First-principles data

Formula, Space group, Method, Formation energy [eV atom⁻¹]
Hf4NbMoC2N4, P1, DFT-PBEsol, -1.2
Li3Na2FrP2, No. 166, DFT-HSE06, -0.4